DFT results

amorphous InGaZnO4 quenched at 3 K/ps, O atom (bonded to 2 In and 1 Ga; to 2 In and 2 Ga without the defect; 3.31 Å from the defect) at an O vacancy (charge +2; the missing O was bonded to 1 In, 1 Ga and 2 Zn; nearest metals Zn at 1.8 Å, Zn at 1.8 Å, Ga at 2.7 Å, In at 3.0 Å and Zn at 3.0 Å) | LAK on r²SCAN geometries (remark: such values missed their lab check; a learned potential made the glass; includes a lasting rearrangement of the glass) | ¹⁷O quadrupolar coupling constant C_Q 2.58 MHz